Calculated properties

compound, space group, system, method, remark, "oxygen adsorption energy ΔE_ads per adatom (referenced to ½ O2, negative if favorable, without zero-point correction) [eV]"
Ir, Fm-3m, "freestanding 3.11 nm thick membrane with (111) surface orientation, made, 14 atomic planes, ordered array of 7.8 O adatoms per nm² on the upper surface", PBEsol on rescaled r2SCAN geometries, not checked against measurements, -1.81